Simulation summary

Q: What does PBEsol on HSE06 geometries give for the F-F pair (F$_{\mathrm{O}}$–F$_{\mathrm{O}}$) in rutile (titania) (spin-1 center in the 0 charge state, symmetry close to C2)?
A: The total spin-up minus spin-down population of the F atoms is 0.00 electrons, the total spin-up minus spin-down population of the O atoms is 0.05 electrons and the total spin-up minus spin-down population of the Ti atoms is 1.95 electrons.